Simulation summary

| Crystal | Symmetry | Case | Method | Remark | Result |
|---|---|---|---|---|---|
| Al₂Pt₂LaIn | No. 164 | - | DFT (LDA) | - | average DOS within approximately ±0.2 eV of the Fermi level 0.502 states/eV per atom |
| NiAs-type ScTe | - | uniaxially strained by -2% along [1-100] | DFT-PBEsol | - | average DOS within approximately ±0.2 eV of the Fermi level 0.810 states/eV per atom; average electron speed at the Fermi level 3.164 10⁵ m/s |
| V2MoFe | Fm-3m | - | DFT (LDA) | - | average DOS within approximately ±0.2 eV of the Fermi level 0.567 states/eV per atom |
| Tl₅CuY | No. 123 | lattice parameters set to YCuIn₅ values | DFT-HSE06 | doubtful | average DOS within approximately ±0.2 eV of the Fermi level 0.413 states/eV per atom |
| AgRu | No. 156 | - | DFT-PBEsol | - | average DOS within approximately ±0.2 eV of the Fermi level 0.989 states/eV per atom; spin polarization near the Fermi level -2.21 %; largest local spin magnetic moment μ_spin 0.314 Bohr magnetons; direction-averaged ω_p 5.572 eV; ab-plane unscreened plasma frequency 6.253 eV; Drude ħω_p (c-axis component) 3.865 eV |
| Al₇Ni | No. 225 | lattice parameters set to TiAl₇ values | WC | doubtful: the k-mesh, or the interpolation on it, may be too coarse | average DOS within approximately ±0.2 eV of the Fermi level 0.487 states/eV per atom |
| MnAgO₂ | No. 12 | - | DFT-PBEsol | not the ground state | average DOS within approximately ±0.2 eV of the Fermi level 0.185 states/eV per atom; average electron speed at the Fermi level 2.180 10⁵ m/s; spin polarization near the Fermi level 18.98 %; largest local spin magnetic moment μ_spin 3.309 Bohr magnetons |
| AgAl | P2/m | - | r2SCAN+SOC | - | average DOS within approximately ±0.2 eV of the Fermi level 0.319 states/eV per atom |
| In₂CoAgAu₂ | No. 115 | - | DFT-r2SCAN | not the ground state | average DOS within approximately ±0.2 eV of the Fermi level 0.400 states/eV per atom; spin polarization near the Fermi level -11.71 %; largest local spin magnetic moment μ_spin 2.083 Bohr magnetons |
| Sn₇C | No. 38 | - | DFT-PBEsol | - | average DOS within approximately ±0.2 eV of the Fermi level 0.298 states/eV per atom |
| Cu₄TiMg | No. 65 | lattice parameters set to MgTiAu₄ values | rMS-RPBEl | - | average DOS within approximately ±0.2 eV of the Fermi level 0.536 states/eV per atom |
| BaY2Si6 | R-3m | - | sX-LDA | doubtful | average DOS within approximately ±0.2 eV of the Fermi level 0.452 states/eV per atom |